Computed values

Q: What does r2SCAN+rVV10 give for the (331) surface of MgPdIn (F-43m)?
A: The surface energy is 1.1 J/m2.

Q: What does r2SCAN+rVV10 give for cubic MgS$_{4}$Zn$_{3}$ (P-43m, cubic)?
A: The elongation of the equilibrium shape is 1, the flatness of the equilibrium shape is 1, the share of the equilibrium shape on its main form of face is 96.6 %, the mean surface energy of the equilibrium shape is 0.72 J/m², the formation energy of a 5 nm particle is -1.014 eV per atom and the sphericity of the equilibrium shape is 0.91.

Q: What does r2SCAN+rVV10 give for the (100) facet of tetragonal F$_{8}$Na$_{5}$Tl (I-4, tetragonal) (remark: from the mean of two faces 0.6 eV apart)?
A: The semilocal electron affinity is 3.73 eV and the semilocal ionisation energy is 7.65 eV.

Q: What does r2SCANh give for Bi17In7O36 (P1) (no spin)?
A: The volume is 16 Å³/atom.

Task: estimate the r2SCAN+U result for monoclinic Ba$_{15}$Cu$_{8}$LaO$_{24}$ (C2, monoclinic).
Answer: formation energy -2.3 eV/atom

Task: estimate the r2SCAN+rVV10 result for triclinic S$_{9}$Sb$_{8}$Se$_{3}$ (P-1, triclinic).
Answer: volume 25 Å³/atom

Q: What does r2SCANh give for monoclinic N$_{48}$Ta$_{24}$TlY$_{7}$ (Cm, monoclinic)?
A: The magnetic moment is 0.0 μB/atom.

Task: estimate the r2SCAN+rVV10 result for orthorhombic Li$_{6}$NaSn$_{2}$ (Pnnm, orthorhombic).
Answer: density 2.99 g/cm³, energy above competing phases -1 meV/atom, cohesive energy 2.36 eV/atom and states at Fermi level 0.24 per eV per atom